Calculated properties

YCuBC (P4/nmm) | HSE06 | volume 12.7 Å³ per atom
ordered Mg₀.₅Cd₀.₅B₂ (Pmmm, No. 47) | BEEF-vdW | volume 10.4 Å³ per atom